Computed values

| Formula | Case | Functional | Remark | Bond length Al-C [Å] | Bond length Al-Al (to the surface) [Å] | Height above the adsorbate-free surface's top heavy atom [Å] |
|---|---|---|---|---|---|---|
| pristine Al(111) | Al atom (in C2H6Al; bonded to 2 C, and to Al of the surface) of the adsorbed product of the step AlMe3 → AlMe2* + Me*, adsorbed at an areal density of 0.91/nm² | r2SCAN+rVV10 | the product may have lower forms | 1.97 | 2.77 | 2.3 |